| Crystal | Space group | Case | Method | Result |
|---|---|---|---|---|
| trigonal Pb3S2Se(11-20) surface | P-3m1, no. 164 | 4.2 Å film | PBEsol | surface energy per unit area 0.26 J m⁻² |
| trigonal MgCdZn2S4(11-20) surface | P3m1, no. 156 | 5.9 Å film | HSE06@PBE | ionisation energy 6.85 eV |